First-principles data

HSE06+rVV10 on r²SCAN+rVV10 geometries gives single W atom on free-standing monolayer 1H-WSe2 with one Se of the top layer substituted by O (remark: the same calculation in r2SCAN+rVV10 missed its lab check; a lower state that displaces an atom of the sheet isn't counted) an adsorption energy at the most stable site, relative to the isolated atom (positive = bound) of 3.34 eV and an energy at the most stable site relative to an adatom on the pristine sheet of -2.16 eV.

HSE06+rVV10 on r²SCAN+rVV10 geometries predicts that single Y adatom on a free-standing pristine 1H-MoSe2 monolayer (remark: the same calculation in r2SCAN+rVV10 missed its lab check) has an adsorption energy at the most stable site, relative to the isolated atom (positive = bound) of 2.08 eV and a relative energy of the permeation transition state (reference: isolated atom) of -0.92 eV.